First-principles data

| compound | space group | theory | result |
|---|---|---|---|
| YbGaGe | P6$_{3}$/mmc, hexagonal | DFT (r2SCAN) | imaginary part of the interband dielectric function at 3 eV 17; imaginary part of the interband dielectric function at 5 eV 8.8 |
| orthorhombic YMn2C2 | Fddd | DFT (r2SCAN) | imaginary part of the interband dielectric function at 0.5 eV 76; imaginary part of the interband dielectric function at 0.75 eV 32; imaginary part of the interband dielectric function at 1 eV 21; imaginary part of the interband dielectric function at 1.25 eV 24; imaginary part of the interband dielectric function at 1.5 eV 19; imaginary part of the interband dielectric function at 2 eV 16 |
| Cu$_{15}$Zn$_{4}$Si | P4/mmm, tetragonal | DFT (r2SCAN) | imaginary part of the interband dielectric function at 3 eV 7.9; imaginary part of the interband dielectric function at 5 eV 6.6 |
| ZnIn$_{5}$Ga | C2/c, monoclinic | DFT (r2SCAN) | imaginary part of the interband dielectric function at 3 eV 4.9; imaginary part of the interband dielectric function at 5 eV 1.1 |
| Pd$_{9}$Sb$_{2}$Te | P4/mmm, tetragonal | DFT (r2SCAN) | imaginary part of the interband dielectric function at 3 eV 11; imaginary part of the interband dielectric function at 5 eV 6.7 |
| HoS | Fm-3m | DFT (r2SCAN) | imaginary part of the interband dielectric function at 3 eV 1.2; imaginary part of the interband dielectric function at 5 eV 2.7 |
| Gd5Mg3 | P4/mmm | DFT (r2SCAN) | imaginary part of the interband dielectric function at 3 eV 9.0; imaginary part of the interband dielectric function at 5 eV 4.6 |
| HfAgGe | I4/mmm | DFT (r2SCAN) | imaginary part of the interband dielectric function at 3 eV 13; imaginary part of the interband dielectric function at 5 eV 10 |